Calculated properties

r2SCAN predicts that rhombohedral Y4Ir2Cu [R-3m] has an unscreened free-electron (Drude) plasma energy of 4.27 eV, a smallest eigenvalue of the unscreened plasma frequency tensor of 4.00 eV, a lowest plasmon energy of 11.96 eV, a −ε_1/ε_2 at 633 nm of 0.18, a solar-weighted absorptance of an optically thick sample of 47 % and a T_vis of a 10 nm film of 37 %.
r2SCAN gives ABW-type CsAlSiO4 an elastic stiffness C11 of 51.0 GPa, an elastic stiffness C12 of 44.7 GPa, an elastic stiffness C13 of 39.4 GPa, an elastic stiffness C22 of 101 GPa, an elastic stiffness C23 of 23.2 GPa and an elastic stiffness C33 of 129 GPa.